Calculated properties

4H-SiC (space group P63mc), interstitial Au, 4H polytype, charge +1, on the Si site with 4 C at 1.89 to 1.90 Å, atom: Si with 4 C at 1.83 to 1.95 Å, 1 Au at 2.27 Å and 5 Si at 2.41 to 2.56 Å, part of the defect by HSE06 ΔSCF on r2SCAN geometries (remark: such values missed their lab check; the frozen core may make Si's shifts 10 to 20% too large) => core-level Si 2p binding-energy shift (relative to the mean over Si's sites in the perfect crystal) 1.86 eV
zinc-blende ZnS(110), with one H2S for each top Zn, a third of them split into SH and H, surface Zn atom (bonded to 3 S, and to Cl of the adsorbate; 2.0 Å below the adsorbate-free surface's top heavy atom) beside reacted HCl (split into Cl (on Zn) and H (on S)), coverage 0.82 per nm² by PBEsol ΔSCF on r2SCAN+rVV10 geometries (remark: its lab check passed, but had no case like this; the surface is metastable, as it has a lower form; other products may be lower) => core-level Zn 2p3/2 binding-energy shift (relative to the substrate's own line) -0.18 eV
amorphous In-Ga-O with In:Ga = 3:1, O atom (neighbours In at 2.06 Å (which has 5 O), In at 2.09 Å (6 O), In at 2.11 Å (5 O)), non-defective cell, melt-quench realization 6, spectrum broadened by 1 eV, photon energies calibrated using the experimental ZnO peak by r2SCAN with a full core hole (remark: not checked against measurements; a learned potential made the glass) => peak cross-section of the O K-edge absorption (1st of 2 peaks) 1.13 Mb, peak cross-section of the O K-edge absorption (2nd of 2 peaks) 0.80 Mb
amorphous 2:1:3 indium-gallium-zinc oxide, Zn atom (bonded to 4 O; 3.61 Å from the defect) at interstitial H (charge -1; as H on metal; nearest metals Ga at 1.6 Å, Zn at 1.9 Å, Zn at 3.1 Å, In at 3.2 Å and In at 3.3 Å) by DFT (r2SCAN) (remark: such values missed their lab check; a learned potential made the glass; usually not the lowest form at this charge; includes a lasting rearrangement of the glass) => quadrupole coupling C_Q of ⁶⁷Zn 18.4 MHz, field-gradient asymmetry η 0.66
monoclinic HfO2 (space group P21/c), F on O's site next to S on O's site, charge 0, spin 1/2, on the O site with 3 Hf at a mean 2.08 Å and the O site with 3 Hf at a mean 2.08 Å, about C1 symmetry, nucleus: O with 4 Hf at 2.12 to 2.28 Å, 2.14 Å from the atom with the most spin by DD-PBE0 on HSE06 geometries (remark: this charge is never the stable one) => isotropic ¹⁷O hyperfine coupling a 0.00 MHz, axial ¹⁷O hyperfine coupling b (A∥ = a + 2b) -7.02 MHz, quadrupole coupling eQVzz/h of ¹⁷O -0.45 MHz, net spin on the atom (in its Voronoi cell) 0.082 electrons
SiBrCl/ScSi(010) (Sc/Si-terminated, axis convention c < a < b) by rev-vdW-DF2 (remark: some starts fell apart, so it may be short-lived) => shortest bond from adsorbate Cl to surface Sc 2.69 Å, shortest bond from adsorbate Si to surface Si 2.40 Å, shortest bond from adsorbate Si to surface Sc 3.13 Å, shortest bond from adsorbate Br to surface Sc 2.89 Å, Cl-Si bond length within the adsorbate 2.56 Å, Si-Br bond length within the adsorbate 2.74 Å
ordered Mg₀.₅Zn₀.₅O (space group Pmc2₁, no. 26), Mg-site Ag (Ag_Mg), atomically ordered alloy, each species in equilibrium with its pure elemental phase by hybrid DFT (HSE06) (remark: not checked against measurements) => formation energy with Fermi level in mid gap 6.76 eV, most stable charge with Fermi level in mid gap -1 e, formation energy with Fermi level at valence band top (charge +1) 6.18 eV, formation energy with Fermi level at valence band top (charge 0) 6.96 eV, formation energy with Fermi level at valence band top (charge -1) 8.69 eV
wurtzite AlN (space group P63mc), Mg on Al's site next to Zr on Al's site, charge +1, spin 1/2, about Cs symmetry, nucleus: N with 4 Al at 1.89 Å, 2.89 Å from the atom with the most spin, mean of 2 alike by hybrid DFT (HSE06) => isotropic ¹⁴N hyperfine coupling a 2.66 MHz, axial ¹⁴N hyperfine coupling b (A∥ = a + 2b) 3.42 MHz, quadrupole coupling eQVzz/h of ¹⁴N 0.40 MHz, field-gradient asymmetry η 0.17, net spin on the atom (in its Voronoi cell) 0.060 electrons, net s spin on the atom (in its PAW sphere) 0.002 electrons